First-principles data

1. SrHgIn3 in I4mm, #107: PBEsol ΔEf -0.37 eV atom⁻¹
2. Ta7Mo in R-3m, #166, uniaxially strained by +3.6% along [1-100]: EAM (force field) energy difference ΔE with respect to the unstrained lattice 13.89 meV atom⁻¹, uniaxial stress (tension positive) 6.923 GPa
3. CaPtInSn in Cmc21, at 2 GPa: r²SCAN DOS within ~0.2 eV of EF 0.320 states/eV per atom, G_Hill 40.94 GPa, Young's modulus E in the Hill approximation 106.2 GPa, Poisson's ratio (Hill) 0.297, longitudinal sound velocity vl (polycrystalline) 4.009 km s⁻¹, S-wave velocity of the polycrystalline material 2.155 km s⁻¹
4. CoNiGe2Si2 in R3m, #160: vdW-DF2 (remark: doubtful: it includes the strain energy of another functional's geometry) ΔEf 0.16 eV atom⁻¹
5. AgCu2BiF8 in I-4, #82: r²SCAN a-axis length 5.585 Å, c lattice constant 10.27 Å, volumetric mass density 6.181 g/cm3, nearest-neighbor distance averaged over all atoms 1.984 Å, shortest bond length from Cu to its first coordination sphere 1.908 Å, d_max from Cu to its first coordination shell 1.911 Å
6. Ta3Ga4 in Immm, #71: r²SCAN volumetric mass density 12.10 g/cm3, nearest-neighbor distance averaged over all atoms 2.606 Å, a-axis length 2.834 Å, length of lattice vector b 4.520 Å, c lattice constant 17.61 Å, average first-shell bond length around the Ga site 2.576 Å
7. MnPtTe in R3m, #160: PBEsol DOS within ~0.4 eV of EF 0.326 states/eV per atom, largest atomic spin magnetic moment 4.040 Bohr magnetons
8. Ag2CeN2 in P-3m1, #164, (0001) biaxial strain, ε = -2.4%: optB88-vdW DOS within ~0.2 eV of EF 0.292 states/eV per atom